formula; symmetry; case; functional; result
Al3N2P; P3m1, #156; Sc dopant on an Al site (Sc_Al) (site 3 of 6), site fraction 1/18; PBE; "unit-cell parameter a 3.385 Å; unit cell dimension c 16.59 Å; mean distance between the dopant and its 3 nearest neighbours 2.169 Å; change in average atomic volume 1.630 %"
Fe5CoPt2Ni2; Pmm2, #25; -; PBEsol; "unit-cell parameter a 2.598 Å; lattice constant b 3.559 Å; unit cell dimension c 12.89 Å"
CdSnF6; R-3; In substituting for Cd, 1 in 4; PBEsol; "unit-cell parameter a 5.393 Å; unit cell dimension c 14.80 Å; mean distance between the dopant and its 6 nearest neighbours 2.136 Å; change in average atomic volume 1.413 %"
Ca3NbO4; Pm-3m, #221; Lu dopant on a Ca site (Lu_Ca), site fraction 1/12; PBEsol; "unit-cell parameter a 4.625 Å; mean distance between the dopant and its 6 nearest neighbours 2.251 Å; change in average atomic volume -0.063 %"
PtPdSi2; Pmn21, #31; Ga dopant on a Si site (Ga_Si) (site 1 of 2), site fraction 1/16; LDA; "unit-cell parameter a 3.514 Å; lattice constant b 5.552 Å; unit cell dimension c 5.980 Å; mean distance between the dopant and its 8 nearest neighbours 2.620 Å; change in average atomic volume 0.194 %"
HfZr2TiO8; C222, #21; -; PBE; "unit-cell parameter a 5.601 Å; lattice constant b 10.51 Å; unit cell dimension c 5.607 Å; density 5.402 g/cm^3; nearest-neighbor distance averaged over all atoms 2.024 Å; average bond length from Zr to its 6 closest atoms 2.101 Å"
GaAl4Sb5; R3m, #160; Se dopant on a Sb site (Se_Sb) (site 3 of 5), site fraction 1/20; PBEsol; "unit-cell parameter a 4.359 Å; unit cell dimension c 52.94 Å; mean distance between the dopant and its 4 nearest neighbours 2.611 Å; change in average atomic volume -0.551 %"
hafnium(IV) nitride (Hf3N4); I-43d, #220; -; r2SCAN; unit-cell parameter a 7.534 Å
InGaSe2; R3m, #160; Pb dopant on a Ga site (Pb_Ga), dopant: Pb, 14.3%; PBE+D3(BJ); "unit-cell parameter a 3.951 Å; unit cell dimension c 24.46 Å; mean distance between the dopant and its 4 nearest neighbours 2.888 Å; change in average atomic volume 2.786 %"
MoNbSe4; P-6m2; -; rev-vdW-DF2; "unit-cell parameter a 3.376 Å; unit cell dimension c 12.90 Å"
Ba2HfZrO6; Fm-3m; Cs substituting for Ba, 1 in 8; PBE; "unit-cell parameter a 8.454 Å; mean distance between the dopant and its 12 nearest neighbours 3.077 Å; change in average atomic volume 0.603 %"
Zr2MoRh3; R-3m, #166; Ta dopant on a Zr site (Ta_Zr), in-plane biaxial strain of -1.5%, (0001) orientation (pseudocubic {111}), 1-in-8 substitution; PBE; "unit-cell parameter a 5.265 Å; unit cell dimension c 12.51 Å; mean distance between the dopant and its 16 nearest neighbours 3.071 Å; change in average atomic volume -0.360 %"
In4AlSb5; Cm, #8; Si dopant on an In site (Si_In) (site 1 of 4), site fraction 1/12; r2SCAN; "unit-cell parameter a 15.11 Å; lattice constant b 4.585 Å; unit cell dimension c 11.18 Å; mean distance between the dopant and its 4 nearest neighbours 2.653 Å; change in average atomic volume -0.464 %"
SiGe2N4; P1; Al substituting for Ge (site 6 of 8), 1 in 8; PBEsol; "unit-cell parameter a 5.854 Å; lattice constant b 8.094 Å; unit cell dimension c 8.128 Å; mean distance between the dopant and its 4 nearest neighbours 1.855 Å; change in average atomic volume 0.265 %"
In2Ga5P5As2; Cm, #8; Ge dopant on an As site (Ge_As) (site 2 of 2), site fraction 1/6; PBE; "unit-cell parameter a 6.977 Å; lattice constant b 4.027 Å; unit cell dimension c 23.30 Å; mean distance between the dopant and its 4 nearest neighbours 2.459 Å; change in average atomic volume 0.094 %"
tetragonal WO3; P4/ncc; V substituting for W, 25% V; PBE; "unit-cell parameter a 5.265 Å; unit cell dimension c 8.030 Å; mean distance between the dopant and its 5 nearest neighbours 1.821 Å"
YSc2AlN4; C2/m; -; PBE; "unit-cell parameter a 10.61 Å; lattice constant b 3.198 Å; unit cell dimension c 5.588 Å; density 4.647 g/cm^3; nearest-neighbor distance averaged over all atoms 2.206 Å; β (conventional cell) 99.45 degrees"
HZO (HfZrO4); I-4m2, #119; -; PBEsol; "unit-cell parameter a 3.986 Å; unit cell dimension c 10.56 Å; density 6.602 g/cm^3; nearest-neighbor distance averaged over all atoms 2.057 Å; average bond length from Hf to its 6 closest atoms 2.072 Å"
Cs2HgF4; I4/mmm, #139; S dopant on a F site (S_F) (next to 1 Hg), at a (001) biaxial strain of -1.5% (ordered structure's axes), site fraction 1/20; LDA; "unit-cell parameter a 4.469 Å; unit cell dimension c 14.45 Å; ⟨dNN⟩ at the dopant site 2.309 Å; change in average atomic volume 1.626 %"
CsKHCl; P4mm, #99; Br dopant on a Cl site (Br_Cl), site fraction 1/8; PBEsol; "unit-cell parameter a 4.362 Å; unit cell dimension c 6.934 Å; mean distance between the dopant and its 6 nearest neighbours 3.309 Å; change in average atomic volume 1.326 %"
Al2BPAs2; I-4m2; -; PBE; "unit-cell parameter a 3.753 Å; unit cell dimension c 16.50 Å; density 3.510 g/cm^3; nearest-neighbor distance averaged over all atoms 2.277 Å; average bond length from Al to its 4 closest atoms 2.396 Å"
MoWO6; P4mm; under +1.5% of biaxial strain in the (001) plane; PBEsol; "unit-cell parameter a 5.384 Å; unit cell dimension c 3.918 Å"
cadmium tin phosphide (CdSnP2); R3m, #160; -; PBEsol; "unit-cell parameter a 4.167 Å; unit cell dimension c 20.20 Å"
BaMn2P2; I4/mmm, #139; C dopant on a P site (C_P), site fraction 1/10; PBEsol; "unit-cell parameter a 3.748 Å; unit cell dimension c 12.42 Å; mean distance between the dopant and its 4 nearest neighbours 1.905 Å; change in average atomic volume -1.595 %"